First-principles data

Task: estimate the r2SCAN meta-GGA result for NbV2In (P4/mmm).
Answer: mean interband ε2 from 800 to 2500 nm 25

Q: What does r2SCAN meta-GGA give for LaIr2P2 (#129)?
A: The mean interband ε2 from 800 to 2500 nm is 21.